Calculated properties

Ca$_2$N$_2$I in C2/c, No. 15 / GGA-PBEsol / formation energy from the elements: -1.13 eV atom⁻¹
AgYMg$_4$ in Pmma, No. 51 / OFR2 (remark: doubtful: it includes the strain energy of another functional's geometry) / formation energy from the elements: -0.13 eV atom⁻¹
GaCuSc in Pnma, No. 62 / r²SCAN / formation energy from the elements: -0.57 eV atom⁻¹
Al$_2$NiCu$_3$Ti$_2$ in Pn$\bar{3}$m, No. 224 / r²SCAN / formation energy from the elements: -0.42 eV atom⁻¹
Ag$_2$PdY$_3$ in P$\bar{3}$m1, No. 164 / MACE-MPA-0 (machine-learned potential) / formation energy from the elements: -0.52 eV atom⁻¹
HfLi$_2$Br$_6$ in P$\bar{3}$1m, No. 162, two-dimensional structure, thickness 1 layer / DFT-LDA (remark: doubtful: it includes the strain energy of another functional's geometry) / formation energy from the elements: -1.76 eV atom⁻¹
Cu4Si2SeS5 in Cm / DFT-LDA (remark: doubtful: it includes the strain energy of another functional's geometry) / formation energy from the elements: -0.48 eV atom⁻¹
Al$_2$GaP$_2$Sb in I$\bar{4}$m2, No. 119 / HSE (remark: doubtful: it includes the strain energy of another functional's geometry) / formation energy from the elements: -0.44 eV atom⁻¹
Y$_5$SiSe$_4$ in I4/m, No. 87 / DFT-LDA (remark: doubtful: it includes the strain energy of another functional's geometry) / formation energy from the elements: -1.80 eV atom⁻¹
Ba$_3$SiO$_5$ in P$\bar{4}$3m, No. 215 / SevenNet-0+D3(BJ) (machine-learned potential) / formation energy from the elements: -2.96 eV atom⁻¹
Nb3Se in Pm-3n / HSE / formation energy from the elements: -0.28 eV atom⁻¹
Ni$_6$Sc$_2$B in Fm$\bar{3}$m, No. 225 / r²SCAN / formation energy from the elements: -0.49 eV atom⁻¹
VAl$_2$O$_5$ in Cmcm, No. 63 / r2SCAN+D3(BJ)-ATM (remark: doubtful: it includes the strain energy of another functional's geometry) / formation energy from the elements: -3.03 eV atom⁻¹
Ga$_4$CuPt$_2$Ba in R$\bar{3}$m, No. 166 / r2SCAN+SOC (remark: doubtful: it includes the strain energy of another functional's geometry) / formation energy from the elements: -0.55 eV atom⁻¹
ZrBrCl in P21/m, sheet, 1 layer / r2SCAN+D3(BJ) / formation energy from the elements: -1.77 eV atom⁻¹
TaV2Si6 in C222 / OFR2 (remark: doubtful: it includes the strain energy of another functional's geometry) / formation energy from the elements: -0.42 eV atom⁻¹